Computed values

At the DFT (r2SCAN) level, Suzuki-type Li6MgBr8 (Fm-3m) shows an electron density of states mass of 0.35 m_e, an effective density of conduction states at 300 K of 5.2e+18 per cm³, a distance to the next conduction band of 0.75 eV, a hole mass of 1.7 m_e, a hole density of states mass of 9.1 m_e and an effective density of valence states at 300 K of 6.8e+20 per cm³.
At the r2SCAN+rVV10 level, antifluorite Rb2S (Fm-3m) shows a mean Bader charge (Rb) of 0.77 e and a mean Bader charge (S) of -1.53 e.
At the DFT (r2SCAN) level, CrCoGe (P63/mmc) shows a largest spin moment within a sphere of 2.91 μB, a mean spin splitting in the top 1 eV of filled states of 0.078 eV, a mean spin splitting in the bottom 1 eV of empty states of 0.12 eV, a largest spin polarisation of a current of 0.0 % and a best other order less best altermagnet of 24 meV per magnetic atom.
According to DFT (r2SCAN), LaSiF7 (P21/c) has a mean Bader charge (La) of 2.46 e, a mean Bader charge (Si) of 3.43 e and a mean Bader charge (F) of -0.84 e.